Computed values

LuAP (space group No. 140), holes
functional: r²SCAN + SOC
thermopower S with 1e+18 carriers/cm³ at room temperature: 796 μV/K
thermopower S with 1e+19 carriers/cm³ at room temperature: 597 μV/K
thermopower S with 1e+20 carriers/cm³ at room temperature: 400 μV/K
thermopower S with 1e+21 carriers/cm³ at room temperature: 207 μV/K

K2CuTaSe4 (space group Fddd, No. 70), valence-band holes
functional: HSE06 + SOC
thermopower S with 1e+18 carriers/cm³ at room temperature: 637 μV/K
thermopower S with 1e+19 carriers/cm³ at room temperature: 439 μV/K
thermopower S with 1e+20 carriers/cm³ at room temperature: 241 μV/K
thermopower S with 1e+21 carriers/cm³ at room temperature: 83 μV/K

PtZnTeO$_{6}$ (space group No. 163), negative charge carriers (e⁻)
functional: HSE06 + SOC
thermopower S with 1e+18 carriers/cm³ at room temperature: -373 μV/K
thermopower S with 1e+19 carriers/cm³ at room temperature: -186 μV/K
thermopower S with 1e+20 carriers/cm³ at room temperature: -55 μV/K

lambda-lanthanum borate, negative charge carriers (e⁻)
functional: r²SCAN + SOC
remark: The electrons are so heavy that they may hop rather than move in bands, which the calculation assumes
thermopower S with 1e+18 carriers/cm³ at room temperature: -808 μV/K
thermopower S with 1e+19 carriers/cm³ at room temperature: -610 μV/K
thermopower S with 1e+20 carriers/cm³ at room temperature: -412 μV/K
thermopower S with 1e+21 carriers/cm³ at room temperature: -212 μV/K

ErBi2O4Cl (space group P4/mmm, No. 123), electrons in the conduction band
functional: r²SCAN + SOC
thermopower S with 1e+18 carriers/cm³ at room temperature: -346 μV/K
thermopower S with 1e+19 carriers/cm³ at room temperature: -163 μV/K
thermopower S with 1e+20 carriers/cm³ at room temperature: -46 μV/K

MoLa$_{3}$N$_{5}$ (space group No. 140), negative charge carriers (e⁻)
functional: HSE06 + SOC
thermopower S with 1e+18 carriers/cm³ at room temperature: -583 μV/K
thermopower S with 1e+19 carriers/cm³ at room temperature: -387 μV/K
thermopower S with 1e+20 carriers/cm³ at room temperature: -205 μV/K
thermopower S with 1e+21 carriers/cm³ at room temperature: -74 μV/K

AlZnON (space group No. 26), negative charge carriers (e⁻)
functional: r²SCAN + SOC
thermopower S with 1e+18 carriers/cm³ at room temperature: -330 μV/K
thermopower S with 1e+19 carriers/cm³ at room temperature: -149 μV/K
thermopower S with 1e+20 carriers/cm³ at room temperature: -40 μV/K

CuAsS2 (space group Pnma), electrons
functional: r²SCAN + SOC
remark: The undoped crystal's own electrons and holes change the coefficient by 10 μV/K or more up to 10¹⁹ per cm³ at 600 K and up to 10²⁰ at 900 K, and the second set's often at heavier doping and lower temperature too. Those values hang on the gap, and on giving electrons and holes the same relaxation time. r2SCAN usually makes a gap too narrow. HSE06 gives these bands a gap of 1.15 eV
thermopower S with 1e+18 carriers/cm³ at room temperature: -598 μV/K
thermopower S with 1e+19 carriers/cm³ at room temperature: -400 μV/K
thermopower S with 1e+20 carriers/cm³ at room temperature: -206 μV/K
thermopower S with 1e+21 carriers/cm³ at room temperature: -31 μV/K

Sc$_{2}$CdS$_{4}$ (space group No. 227), negative charge carriers (e⁻)
functional: r²SCAN + SOC
thermopower S with 1e+18 carriers/cm³ at room temperature: -344 μV/K
thermopower S with 1e+19 carriers/cm³ at room temperature: -162 μV/K
thermopower S with 1e+20 carriers/cm³ at room temperature: -48 μV/K

InTe (space group R3m), holes
functional: HSE06 + SOC
thermopower S with 1e+18 carriers/cm³ at room temperature: 344 μV/K
thermopower S with 1e+19 carriers/cm³ at room temperature: 164 μV/K
thermopower S with 1e+20 carriers/cm³ at room temperature: 52 μV/K

K$_{2}$SnN$_{6}$H$_{12}$ (space group No. 148), holes
functional: HSE06 + SOC
remark: The holes are so heavy that they may hop rather than move in bands, which the calculation assumes
thermopower S with 1e+18 carriers/cm³ at room temperature: 777 μV/K
thermopower S with 1e+19 carriers/cm³ at room temperature: 578 μV/K
thermopower S with 1e+20 carriers/cm³ at room temperature: 380 μV/K
thermopower S with 1e+21 carriers/cm³ at room temperature: 184 μV/K

Ag2InBSe4 (space group I-4), electrons
functional: r²SCAN + SOC
thermopower S with 1e+18 carriers/cm³ at room temperature: -224 μV/K
thermopower S with 1e+19 carriers/cm³ at room temperature: -78 μV/K
thermopower S with 1e+20 carriers/cm³ at room temperature: -22 μV/K

SnBa$_{4}$F$_{10}$ (space group No. 87), holes
functional: r²SCAN + SOC
remark: The holes are so heavy that they may hop rather than move in bands, which the calculation assumes
thermopower S with 1e+18 carriers/cm³ at room temperature: 749 μV/K
thermopower S with 1e+19 carriers/cm³ at room temperature: 551 μV/K
thermopower S with 1e+20 carriers/cm³ at room temperature: 351 μV/K
thermopower S with 1e+21 carriers/cm³ at room temperature: 143 μV/K

BaSiF6 (space group R-3m), holes
functional: r²SCAN + SOC
thermopower S with 1e+18 carriers/cm³ at room temperature: 662 μV/K
thermopower S with 1e+19 carriers/cm³ at room temperature: 464 μV/K
thermopower S with 1e+20 carriers/cm³ at room temperature: 270 μV/K
thermopower S with 1e+21 carriers/cm³ at room temperature: 102 μV/K

Be$_{2}$PbK$_{2}$F$_{8}$ (space group No. 166), holes
functional: r²SCAN + SOC
remark: The holes are so heavy that they may hop rather than move in bands, which the calculation assumes
thermopower S with 1e+18 carriers/cm³ at room temperature: 786 μV/K
thermopower S with 1e+19 carriers/cm³ at room temperature: 588 μV/K
thermopower S with 1e+20 carriers/cm³ at room temperature: 389 μV/K
thermopower S with 1e+21 carriers/cm³ at room temperature: 187 μV/K

GaZn$_{2}$O$_{2}$N (space group No. 36), holes
functional: HSE06 + SOC
thermopower S with 1e+18 carriers/cm³ at room temperature: 626 μV/K
thermopower S with 1e+19 carriers/cm³ at room temperature: 428 μV/K
thermopower S with 1e+20 carriers/cm³ at room temperature: 236 μV/K
thermopower S with 1e+21 carriers/cm³ at room temperature: 90 μV/K

tricalcium silicate (space group No. 186), holes
functional: HSE06 + SOC
thermopower S with 1e+18 carriers/cm³ at room temperature: 701 μV/K
thermopower S with 1e+19 carriers/cm³ at room temperature: 502 μV/K
thermopower S with 1e+20 carriers/cm³ at room temperature: 302 μV/K
thermopower S with 1e+21 carriers/cm³ at room temperature: 88 μV/K

high-temperature germanium diselenide, holes
functional: HSE06
thermopower S with 1e+18 carriers/cm³ at room temperature: 583 μV/K
thermopower S with 1e+19 carriers/cm³ at room temperature: 385 μV/K
thermopower S with 1e+20 carriers/cm³ at room temperature: 190 μV/K
thermopower S with 1e+21 carriers/cm³ at room temperature: 40 μV/K

MgK$_{6}$O$_{4}$ (space group No. 186), holes
functional: HSE06 + SOC
thermopower S with 1e+18 carriers/cm³ at room temperature: 648 μV/K
thermopower S with 1e+19 carriers/cm³ at room temperature: 449 μV/K
thermopower S with 1e+20 carriers/cm³ at room temperature: 255 μV/K
thermopower S with 1e+21 carriers/cm³ at room temperature: 80 μV/K

C$_{8}$H$_{8}$CaO$_{8}$ (space group No. 2), holes
functional: HSE06 + SOC
remark: The holes are so heavy that they may hop rather than move in bands, which the calculation assumes
thermopower S with 1e+18 carriers/cm³ at room temperature: 729 μV/K
thermopower S with 1e+19 carriers/cm³ at room temperature: 531 μV/K
thermopower S with 1e+20 carriers/cm³ at room temperature: 331 μV/K
thermopower S with 1e+21 carriers/cm³ at room temperature: 114 μV/K

RhSbS$_{4}$ (space group No. 12), negative charge carriers (e⁻)
functional: HSE06 + SOC
thermopower S with 1e+18 carriers/cm³ at room temperature: -637 μV/K
thermopower S with 1e+19 carriers/cm³ at room temperature: -439 μV/K
thermopower S with 1e+20 carriers/cm³ at room temperature: -245 μV/K
thermopower S with 1e+21 carriers/cm³ at room temperature: -72 μV/K

SnMgAg$_{2}$Se$_{4}$ (space group No. 121), holes
functional: HSE06 + SOC
thermopower S with 1e+18 carriers/cm³ at room temperature: 471 μV/K
thermopower S with 1e+19 carriers/cm³ at room temperature: 287 μV/K
thermopower S with 1e+20 carriers/cm³ at room temperature: 148 μV/K
thermopower S with 1e+21 carriers/cm³ at room temperature: 61 μV/K

silver vanadium phosphorus oxide (space group No. 12), holes
functional: r²SCAN + SOC
remark: The holes are so heavy that they may hop rather than move in bands, which the calculation assumes
thermopower S with 1e+18 carriers/cm³ at room temperature: 713 μV/K
thermopower S with 1e+19 carriers/cm³ at room temperature: 515 μV/K
thermopower S with 1e+20 carriers/cm³ at room temperature: 320 μV/K
thermopower S with 1e+21 carriers/cm³ at room temperature: 142 μV/K

KBBF (space group No. 155), holes
functional: HSE06 + SOC
thermopower S with 1e+18 carriers/cm³ at room temperature: 722 μV/K
thermopower S with 1e+19 carriers/cm³ at room temperature: 524 μV/K
thermopower S with 1e+20 carriers/cm³ at room temperature: 326 μV/K
thermopower S with 1e+21 carriers/cm³ at room temperature: 133 μV/K

Bi$_{4}$Ca$_{3}$Ba$_{2}$ (space group No. 14), negative charge carriers (e⁻)
functional: r²SCAN + SOC
remark: The undoped crystal's own electrons and holes change the coefficient by 10 μV/K or more up to 10¹⁸ per cm³ at 300 K, up to 10²⁰ at 600 K and up to 10²⁰ at 900 K, and the second set's often at heavier doping and lower temperature too. Those values, of which some even have their sign reversed, hang on the gap, and on giving electrons and holes the same relaxation time. r2SCAN usually makes a gap too narrow. HSE06 gives these bands a gap of 0.31 eV
thermopower S with 1e+18 carriers/cm³ at room temperature: -302 μV/K
thermopower S with 1e+19 carriers/cm³ at room temperature: -384 μV/K
thermopower S with 1e+20 carriers/cm³ at room temperature: -216 μV/K
thermopower S with 1e+21 carriers/cm³ at room temperature: -87 μV/K

rutile platinum dioxide, negative charge carriers (e⁻)
functional: HSE06 + SOC
thermopower S with 1e+18 carriers/cm³ at room temperature: -366 μV/K
thermopower S with 1e+19 carriers/cm³ at room temperature: -178 μV/K
thermopower S with 1e+20 carriers/cm³ at room temperature: -50 μV/K
thermopower S with 1e+21 carriers/cm³ at room temperature: -76 μV/K

TiSnO4 (space group Cmmm), holes
functional: HSE06 + SOC
thermopower S with 1e+18 carriers/cm³ at room temperature: 556 μV/K
thermopower S with 1e+19 carriers/cm³ at room temperature: 359 μV/K
thermopower S with 1e+20 carriers/cm³ at room temperature: 174 μV/K
thermopower S with 1e+21 carriers/cm³ at room temperature: 51 μV/K

1:2 ordered perovskite barium magnesium niobate, negative charge carriers (e⁻)
functional: HSE06 + SOC
thermopower S with 1e+18 carriers/cm³ at room temperature: -498 μV/K
thermopower S with 1e+19 carriers/cm³ at room temperature: -306 μV/K
thermopower S with 1e+20 carriers/cm³ at room temperature: -164 μV/K
thermopower S with 1e+21 carriers/cm³ at room temperature: -96 μV/K

MgAg$_{2}$GeS$_{4}$ (space group No. 31), holes
functional: r²SCAN + SOC
thermopower S with 1e+18 carriers/cm³ at room temperature: 573 μV/K
thermopower S with 1e+19 carriers/cm³ at room temperature: 376 μV/K
thermopower S with 1e+20 carriers/cm³ at room temperature: 196 μV/K
thermopower S with 1e+21 carriers/cm³ at room temperature: 72 μV/K

calcium ferrite-type strontium indate, holes
functional: r²SCAN + SOC
thermopower S with 1e+18 carriers/cm³ at room temperature: 797 μV/K
thermopower S with 1e+19 carriers/cm³ at room temperature: 599 μV/K
thermopower S with 1e+20 carriers/cm³ at room temperature: 401 μV/K
thermopower S with 1e+21 carriers/cm³ at room temperature: 203 μV/K

cubic rubidium lead fluoride, negative charge carriers (e⁻)
functional: HSE06 + SOC
thermopower S with 1e+18 carriers/cm³ at room temperature: -381 μV/K
thermopower S with 1e+19 carriers/cm³ at room temperature: -193 μV/K
thermopower S with 1e+20 carriers/cm³ at room temperature: -61 μV/K

MgBaSi (space group No. 62), holes
functional: r²SCAN + SOC
remark: The undoped crystal's own electrons and holes change the coefficient by 10 μV/K or more up to 10¹⁸ per cm³ at 300 K, up to 10¹⁹ at 600 K and up to 10²⁰ at 900 K, and the second set's often at heavier doping and lower temperature too. Those values hang on the gap, and on giving electrons and holes the same relaxation time. r2SCAN usually makes a gap too narrow. HSE06 gives these bands a gap of 0.37 eV
thermopower S with 1e+18 carriers/cm³ at room temperature: 528 μV/K
thermopower S with 1e+19 carriers/cm³ at room temperature: 359 μV/K
thermopower S with 1e+20 carriers/cm³ at room temperature: 167 μV/K
thermopower S with 1e+21 carriers/cm³ at room temperature: 38 μV/K